compound; symmetry; theory; remark; energy of mixing from Zn2SiF8 and Cd2SiF8 in the C2/m structure [meV/atom]
CdZnSiF8; Cm; DFT (PBEsol); doubtful: the cell and its end members may not have kept one structure; 13.47